With r2SCAN, we obtain for Ga2 Ti5 V1 (No. 115) a bulk modulus of 120 GPa.
Calculations on CaAgIn4 (Cmcm) with r2SCAN yield a bulk modulus of 51 GPa.